{"compound": "gas-phase reaction NbBr4 → NbBr3 + Br", "method": "a collision-limit estimate on ωB97M(2)//PBE0-D3(BJ)", "remark": "not checked against measurements", "maximum possible log10 k∞ at 200 °C, k∞ in s⁻¹": -20.2, "maximum possible log10 k∞ at 300 °C, k∞ in s⁻¹": -13.6, "maximum possible log10 k∞ at 400 °C, k∞ in s⁻¹": -9.0}
{"compound": "amorphous SiO2 with 4.1 OH per nm²", "system": "reaction [C2H3O2]* + Ti(NMe2)4 → NMe2* + [C2H3O2]Ti(NMe2)3 (Ti(NMe2)4 = tetrakis(dimethylamido)titanium) at a full inhibitor layer of acetic acid (bound by AcOH + OH* → C2H3O2* + H2O; 3.4 per nm²), 1.45 nm² cell", "method": "r2SCAN+rVV10", "remark": "not checked against measurements; from a constrained structure, not a true saddle; one patch of a glass that a learned potential made; the slab has a lower form", "energy of the transition state with respect to the separated reactants [eV]": -0.07, "surface reaction barrier starting from the adsorbed state [eV]": 0.67}
{"compound": "TaF₅ adsorbate on a hydroxylated monoclinic ZrO₂(-111) surface with a bridging OH coverage of 4.5 per nm²", "system": "coverage 0.75 × 10¹⁴ cm⁻², molecular state", "method": "r2SCAN+rVV10", "remark": "not checked against measurements; counts from the monomer, though the vapour can be largely dimers; a bond of the surface opens", "Ead (negative values indicate attraction to the surface) [eV]": -3.76}
{"compound": "Fe_In-H complex near the amorphous Al₂O₃/bixbyite In₂O₃(001) interface", "system": "in the bixbyite In₂O₃ region, d = 3.7 Å from interface 1", "method": "r2SCAN", "remark": "one site in one model; shallow levels aren't counted", "most stable charge state from the valence-band maximum to the conduction-band minimum of bixbyite In₂O₃ [e]": 1}
{"compound": "Al₃Sc", "space_group": "No. 221", "system": "cobalt dopant on an aluminum site", "method": "optB86b-vdW on r2SCAN geometries", "remark": "not checked against measurements", "solution energy of Co relative to bulk Co and bulk Al [eV]": 0.08}
{"compound": "bare Ru(0001)", "system": "reaction Ru(tmm)(CO)3 → Ru(tmm)(CO)2* + CO* (Ru(tmm)(CO)3 = tricarbonyl(trimethylenemethane)ruthenium) at a full inhibitor layer of benzenethiol (bound by PhSH → C6H5* + S* + ½ H2; 1.9 per nm²), 1.57 nm² cell", "method": "r2SCAN+rVV10", "remark": "the inhibitors move aside, over an unknown barrier", "shorter forming-or-breaking Ru-C distance at the TS [Å]": 1.98, "TS Ru···C distance, longer reacting contact [Å]": 2.76, "distance between the two reacting ruthenium atoms at the transition state [Å]": 2.81}
{"compound": "substitutional Cl at the O site in a-InGaZnO with In:Ga:Zn = 3:2:1", "system": "charge +1, as a chloride ion, with Cl bonded to Ga at 2.44 Å, In at 2.49 Å, In at 2.55 Å, In at 2.64 Å", "method": "r2SCAN", "remark": "a learned potential made the glass", "ω_max of the defect (harmonic, host fixed) [1/cm]": 315, "net Bader charge of that chlorine atom [e]": -0.61}
{"compound": "gas-phase protolysis Mo(N(CH3)2)4 + HCl → Mo(N(CH3)2)3Cl + HN(CH3)2", "method": "ωB97X-D3(BJ)", "distance between the Mo and N atoms of the reacting bond in the first reactant [Å]": 1.93, "Mayer bond order (MBO) of the reactive Mo–N bond in the first reactant": 0.96, "Hirshfeld charge of Mo in the first reactant [e]": 0.64, "H–Cl bond length (reacting bond, second reactant) [Å]": 1.28, "Mayer bond order (MBO) of the reactive H–Cl bond in the second reactant": 0.99}